DFT results

compound  space group  theory  result
Ge3Sn6C  R3m  PBEsol  calculated band gap 0.0 eV
KIrS2  P-3m1  RPA@r²SCAN  formation energy -0.9 eV/atom